Computed values

r2SCAN gives O interstitial defect in amorphous Ga2O3 (remark: a learned potential made the glass; not checked against measurements, and a related check on crystals missed) a standard deviation of the ε(0/-2) transition level across defect sites of 0.20 eV and a width (standard deviation) of the distribution over sites of VBM-referenced (0/-2) transition levels of 0.24 eV.
HISS predicts that an O vacancy in amorphous InGaZnO4 of low density (4.75 g/cm³) (remark: a learned potential made the glass; not checked against measurements) has a standard deviation of the ε(+2/0) transition level across defect sites of 0.48 eV, a std. dev. of ε(+2/0) across sites, each charge state taken after any hop to lower energy of 0.34 eV and a σ of the (+2/0) transition level over sites, same site for both charge states of 0.42 eV.
HSE06 gives N_O in amorphous In-Ga-Zn-O (In:Ga:Zn = 2:1:2) (remark: a learned potential made the glass; not checked against measurements, and a related check on crystals missed; a single hole may be bound too weakly) a standard deviation of the ε(+1/0) transition level across defect sites of 0.41 eV, a standard deviation of the ε(0/-1) transition level across defect sites of 0.36 eV, a width (standard deviation) of the distribution over sites of VBM-referenced (+1/0) transition levels of 0.43 eV and a width (standard deviation) of the distribution over sites of VBM-referenced (0/-1) transition levels of 0.37 eV.
HSE06 gives N on O's site in amorphous In-Zn oxide (In:Zn = 1:2) (remark: a learned potential made the glass; not checked against measurements, and a related check on crystals missed; a single hole may be bound too weakly) a standard deviation of the ε(+1/0) transition level across defect sites of 0.33 eV, a standard deviation of the ε(0/-1) transition level across defect sites of 0.31 eV, a width (standard deviation) of the distribution over sites of VBM-referenced (+1/0) transition levels of 0.35 eV and a width (standard deviation) of the distribution over sites of VBM-referenced (0/-1) transition levels of 0.35 eV.
DD-PBE0 gives N_O in amorphous In-Ga-Zn-O (In:Ga:Zn = 3:1:1) (remark: a learned potential made the glass; not checked against measurements, and a related check on crystals missed) a standard deviation of the ε(+1/-1) transition level across defect sites of 0.32 eV and a width (standard deviation) of the distribution over sites of VBM-referenced (+1/-1) transition levels of 0.29 eV.
HISS gives an O vacancy holding two H in amorphous In2O3 (remark: a learned potential made the glass; not checked against measurements) a standard deviation of the ε(+2/0) transition level across defect sites of 0.25 eV and a std. dev. of ε(+2/0) across sites, each charge state taken after any hop to lower energy of 0.22 eV.
HSE06 (relaxed in HSE06) predicts that an O vacancy holding two H in amorphous In-Ga-Zn oxide (In:Ga:Zn = 3:2:1) (remark: a learned potential made the glass; not checked against measurements; the RPA puts such levels lower in energy) has a standard deviation of the ε(+2/0) transition level across defect sites of 0.18 eV and a std. dev. of ε(+2/0) across sites, each charge state taken after any hop to lower energy of 0.24 eV.
DD-PBE0 gives one H substituting for O in amorphous In-Ga-Zn oxide (In:Ga:Zn = 2:1:3) (remark: a learned potential made the glass; not checked against measurements; leaves out sites that trap nothing; some of its traps are shallow in r2SCAN, and may ionise in a larger cell) a standard deviation of the ε(+1/-1) transition level across defect sites of 0.27 eV and a std. dev. of ε(+1/-1) across sites, each charge state taken after any hop to lower energy of 0.31 eV.
HISS predicts that N_O in amorphous In-Ga-Zn-O (In:Ga:Zn = 5:1:6) (remark: a learned potential made the glass; not checked against measurements, and a related check on crystals missed) has a standard deviation of the ε(+1/-1) transition level across defect sites of 0.35 eV and a width (standard deviation) of the distribution over sites of VBM-referenced (+1/-1) transition levels of 0.36 eV.
HSE06 (relaxed in HSE06) gives Cl_O in amorphous In-Ga-Zn-O (In:Ga:Zn = 2:2:1) (remark: a learned potential made the glass; not checked against measurements; some of its traps are shallow in r2SCAN, and may ionise in a larger cell) a standard deviation of the ε(+1/-1) transition level across defect sites of 0.25 eV.
r2SCAN gives interstitial H in amorphous In-Ga-Zn-O with an In:Ga:Zn atomic ratio of 1:1:2 (remark: a learned potential made the glass; not checked against measurements; the RPA puts such levels lower in energy) a site-to-site standard deviation of the charge transition level ε(+1/-1) with the -1 state restricted to the hydride of 0.18 eV.
DD-PBE0 predicts that an O vacancy holding one H in amorphous In-Zn oxide (In:Zn = 1:3) (remark: a learned potential made the glass; not checked against measurements; some of its traps are shallow in r2SCAN, and may ionise in a larger cell) has a standard deviation of the ε(+1/-1) transition level across defect sites of 0.26 eV and a std. dev. of ε(+1/-1) across sites, each charge state taken after any hop to lower energy of 0.27 eV.
DD-PBE0 gives H interstitial in an amorphous In-Ga mixed oxide (In:Ga = 1:5 by moles of metal) (remark: a learned potential made the glass; not checked against measurements; some of its traps are shallow in r2SCAN, and may ionise in a larger cell) a standard deviation of the ε(+1/-1) transition level across defect sites of 0.22 eV and a std. dev. of ε(+1/-1) across sites, each charge state taken after any hop to lower energy of 0.25 eV.
DD-PBE0 predicts that the Cl_O defect in a-In-Ga-O (In/Ga = 1/2) (remark: a learned potential made the glass; not checked against measurements; some of its traps are shallow in r2SCAN, and may ionise in a larger cell) has a standard deviation of the ε(+1/-1) transition level across defect sites of 0.23 eV.
HSE06 (relaxed in HSE06) gives O vacancy in amorphous Ga–Zn–O with a cation ratio Ga:Zn of 1:5 (remark: a learned potential made the glass; not checked against measurements; the RPA puts such levels lower in energy) a standard deviation of the ε(+2/0) transition level across defect sites of 0.33 eV, a std. dev. of ε(+2/0) across sites, each charge state taken after any hop to lower energy of 0.28 eV and a σ of the (+2/0) transition level over sites, same site for both charge states of 0.31 eV.
HSE06 (relaxed in HSE06) gives one H substituting for O in amorphous In-Ga-Zn oxide (In:Ga:Zn = 2:1:1) (remark: a learned potential made the glass; not checked against measurements; the RPA puts such levels lower in energy; some of its traps are shallow in r2SCAN, and may ionise in a larger cell) a standard deviation of the ε(+1/-1) transition level across defect sites of 0.27 eV and a std. dev. of ε(+1/-1) across sites, each charge state taken after any hop to lower energy of 0.23 eV.
r2SCAN predicts that interstitial H in amorphous In-Ga-Zn-O with an In:Ga:Zn atomic ratio of 2:3:1 (remark: a learned potential made the glass; not checked against measurements; the RPA puts such levels lower in energy; some of its traps are shallow in r2SCAN, and may ionise in a larger cell) has a standard deviation of the ε(+1/-1) transition level across defect sites of 0.26 eV and a std. dev. of ε(+1/-1) across sites, each charge state taken after any hop to lower energy of 0.25 eV.
HISS predicts that the N_O defect in a-In-Zn-O (In/Zn = 1/5) (remark: a learned potential made the glass; not checked against measurements, and a related check on crystals missed) has a standard deviation of the ε(+1/-1) transition level across defect sites of 0.23 eV and a width (standard deviation) of the distribution over sites of VBM-referenced (+1/-1) transition levels of 0.26 eV.
r2SCAN predicts that interstitial H in amorphous In-Ga-Zn oxide (In:Ga:Zn = 5:1:3) (remark: a learned potential made the glass; not checked against measurements; the RPA puts such levels lower in energy; some of its traps are shallow in r2SCAN, and may ionise in a larger cell) has a standard deviation of the ε(+1/-1) transition level across defect sites of 0.18 eV and a std. dev. of ε(+1/-1) across sites, each charge state taken after any hop to lower energy of 0.22 eV.
HISS gives an O vacancy holding one H in amorphous In-Ga-Zn oxide (In:Ga:Zn = 1:2:1) (remark: a learned potential made the glass; not checked against measurements; some of its traps are shallow in r2SCAN, and may ionise in a larger cell) a standard deviation of the ε(+1/-1) transition level across defect sites of 0.34 eV and a std. dev. of ε(+1/-1) across sites, each charge state taken after any hop to lower energy of 0.31 eV.
r2SCAN gives Cl_O in amorphous In-Ga-Zn-O (In:Ga:Zn = 1:3:6) (remark: a learned potential made the glass; not checked against measurements; some of its traps are shallow in r2SCAN, and may ionise in a larger cell) a standard deviation of the ε(+1/-1) transition level across defect sites of 0.41 eV.
DD-PBE0 gives N_O in amorphous In-Ga-Zn-O (In:Ga:Zn = 1:3:2) (remark: a learned potential made the glass; not checked against measurements, and a related check on crystals missed) a standard deviation of the ε(+1/-1) transition level across defect sites of 0.19 eV and a width (standard deviation) of the distribution over sites of VBM-referenced (+1/-1) transition levels of 0.16 eV.
HSE06 gives interstitial H in amorphous In-Ga-Zn-O with an In:Ga:Zn atomic ratio of 1:4:1 (remark: a learned potential made the glass; not checked against measurements; the RPA puts such levels lower in energy; some of its traps are shallow in r2SCAN, and may ionise in a larger cell) a standard deviation of the ε(+1/-1) transition level across defect sites of 0.18 eV and a std. dev. of ε(+1/-1) across sites, each charge state taken after any hop to lower energy of 0.16 eV.
DD-PBE0 predicts that the N_O defect in a-In-Zn-O (In/Zn = 2/1) (remark: a learned potential made the glass; not checked against measurements, and a related check on crystals missed; a single hole may be bound too weakly) has a standard deviation of the ε(+1/0) transition level across defect sites of 0.47 eV, a standard deviation of the ε(0/-1) transition level across defect sites of 0.29 eV, a width (standard deviation) of the distribution over sites of VBM-referenced (+1/0) transition levels of 0.45 eV and a width (standard deviation) of the distribution over sites of VBM-referenced (0/-1) transition levels of 0.29 eV.